1. V2SeTe in C2/m: LAK (remark: doubtful: it includes the strain energy of another functional's geometry) E_f -0.44 eV per atom